With the study of doping limits (r²SCAN+rVV10, against HSE06's band edges), we obtain for ZrOTe in P4/nmm, #129 an EC − EF at the n-type doping limit of -0.41 eV and a p-type pinning level E_pin − E_VBM of -0.45 eV.
Calculations on C-type Nd2O3 with the study of doping limits (r²SCAN, against HSE06's band edges) yield an EC − EF at the n-type doping limit of 0.10 eV and a p-type pinning level E_pin − E_VBM of 0.74 eV.
Calculations on AgZnGaTe3 in Cm, #8 with the study of doping limits (r²SCAN, against HSE06's band edges) yield an EC − EF at the n-type doping limit of 0.33 eV, a p-type pinning level E_pin − E_VBM of -0.21 eV and a minimum of the electron and hole doping limits of -0.21 eV.
Calculations on Cd2SbI in I-42d, #122 with the study of doping limits (r²SCAN+rVV10, against HSE06's band edges) yield an EC − EF at the n-type doping limit of 0.14 eV and a p-type pinning level E_pin − E_VBM of 0.40 eV.
With the study of doping limits (r²SCAN, against HSE06's band edges), we obtain for SrS3 in P-421m, #113 an EC − EF at the n-type doping limit of 1.086 eV and a p-type pinning level E_pin − E_VBM of -0.03 eV.
With the study of doping limits (r²SCAN+rVV10, against HSE06's band edges), we obtain for MgCdSe2 in P-4m2, #115 an EC − EF at the n-type doping limit of -0.47 eV, a p-type pinning level E_pin − E_VBM of 0.15 eV and a higher of the two doping limits, each measured into the gap from its band edge of 0.15 eV.
Calculations on Cs2PtC2 in P-3m1 with the study of doping limits (r²SCAN, against HSE06's band edges) yield an EC − EF at the n-type doping limit of -0.43 eV, a p-type pinning level E_pin − E_VBM of 0.27 eV and a higher of the two doping limits, each measured into the gap from its band edge of 0.27 eV.
With the study of doping limits (r²SCAN, against HSE06's band edges), we obtain for Sc2(CN2)3 in R-3c, #167 an EC − EF at the n-type doping limit of 0.68 eV, a p-type pinning level E_pin − E_VBM of 1.83 eV and a higher of the two doping limits, each measured into the gap from its band edge of 1.83 eV.